Simulation summary

HSE06 run on sodium tetrachloroindate [I-4] finished: theoretical smallest direct gap = 5.170 eV